DFT results

At the DFT-PBEsol level, a sheet of Sn2ZrPtTe2S2Se4 shows an E_mix (reference: SnPtTeSSe2 and SnZrTeSSe2 sheets of the same type) of 27.77 meV atom⁻¹.